## Sc2SeS2 (Immm)
r²SCAN+rVV10 results
ρ_calc: 3.44 g/cc
formation energy with respect to competing phases: 16 meV per atom
E_coh: 5.58 eV/atom

## Y3Pd2Ag3 (Cmcm)
r²SCAN+rVV10 results
bulk modulus: 91 GPa

## CaPtGa3 (I4mm), (112)-oriented surface
RPA, on RPBE's structures results
ΔE_ads of CO at the RPA level: -0.71 eV

## Ba2SiSe4 (P21/m), (010)-oriented surface
r²SCAN+rVV10 results
E_surf: 0.45 J/m²